First-principles data

| crystal | symmetry | theory | remark | magnetic moment [μB/atom] |
|---|---|---|---|---|
| Fe4MnSb12 | Im-3, #204 | r2SCAN | the magnetic order is undecided | 0.52 |